Calculated properties

Within r2SCAN+rVV10, monoclinic FeMnSe$_{2}$F$_{2}$ in Pm, no. 6 (remark: doubtful: it includes the strain energy of another functional's geometry) is found to have an energy of mixing from MnSeF and FeSeF in the P3m1 structure of 9.599 meV/atom.